DFT results

HISS predicts that one F atom replacing one O atom in amorphous Ga-Zn oxide (Ga:Zn atomic ratio 1:1) (O site, first coordination shell in the undefected structure: 2 Ga (1.83, 1.88 Å) + 1 Zn (1.99 Å)) (remark: a learned potential made the glass; not checked against measurements; one site in one model) has a Fermi level, counted upwards from the conduction band minimum, at which the ion takes two electrons and parts into a neutral O vacancy and a distant ion (charge +1) of -0.03 eV.